Simulation summary

Within PBEsol+DMFT, C1 Hf1 N1 Nb1 (space group No. 160) is found to have a largest local d moment surviving at long times in the paramagnet of 0.001 Bohr magnetons, a maximum equal-time d-shell moment of 1.647 Bohr magnetons and an effective mass enhancement of 1.068.

Cu4 Lu1 O8 Sc1 (space group No. 82) was studied in PBEsol+DMFT, where its largest local d moment surviving at long times in the paramagnet equals 0.328 Bohr magnetons, its maximum equal-time d-shell moment equals 0.861 Bohr magnetons and its effective mass enhancement equals 2.046.

Within PBEsol+DMFT, Y4Co4InGa (space group C2/m) is found to have a largest local d moment surviving at long times in the paramagnet of 0.305 Bohr magnetons, a maximum equal-time d-shell moment of 1.477 Bohr magnetons and an effective mass enhancement of 1.415.

NdNi4In (space group F-43m) was studied in PBEsol+DMFT, where its largest local d moment surviving at long times in the paramagnet equals 0.092 Bohr magnetons, its maximum equal-time d-shell moment equals 1.012 Bohr magnetons and its effective mass enhancement equals 1.496.

Cd3 Ni2 (space group No. 164) was studied in PBEsol+DMFT, where its largest local d moment surviving at long times in the paramagnet equals 0.076 Bohr magnetons, its maximum equal-time d-shell moment equals 0.891 Bohr magnetons and its effective mass enhancement equals 1.298.

Al1 C2 Si1 Ti4 (space group No. 187) was studied in PBEsol+DMFT, where its largest local d moment surviving at long times in the paramagnet equals 0.086 Bohr magnetons, its maximum equal-time d-shell moment equals 1.566 Bohr magnetons and its effective mass enhancement equals 1.102.

Within PBEsol+DMFT, Mo2Zn (space group P-3m1) is found to have a largest local d moment surviving at long times in the paramagnet of 0.008 Bohr magnetons, a maximum equal-time d-shell moment of 1.743 Bohr magnetons and an effective mass enhancement of 1.101.

Within PBEsol+DMFT, Pd2 Si3 (space group No. 194) (+2.4% uniaxial strain along [0001], other dimensions held) is found to have a largest local d moment surviving at long times in the paramagnet of 0.024 Bohr magnetons, a maximum equal-time d-shell moment of 0.783 Bohr magnetons and an effective mass enhancement of 1.009.

Within PBEsol+DMFT, Fe2 O6 Sb1 Sc1 (space group No. 146) (on the lattice of ScSbNi2O6) is found to have a largest local d moment surviving at long times in the paramagnet of 3.845 Bohr magnetons and a maximum equal-time d-shell moment of 3.868 Bohr magnetons.

CrCo2In Heusler alloy (on the lattice of TiCo2In) was studied in PBEsol+DMFT, where its largest local d moment surviving at long times in the paramagnet equals 3.470 Bohr magnetons and its maximum equal-time d-shell moment equals 3.738 Bohr magnetons.

Within PBEsol+DMFT, ilmenite-type MnNiO3 is found to have a largest local d moment surviving at long times in the paramagnet of 2.936 Bohr magnetons and a maximum equal-time d-shell moment of 3.124 Bohr magnetons.

MgRuO4 (space group Pnc2) was studied in PBEsol+DMFT, where its largest local d moment surviving at long times in the paramagnet equals 0.571 Bohr magnetons, its maximum equal-time d-shell moment equals 1.778 Bohr magnetons and its effective mass enhancement equals 1.407.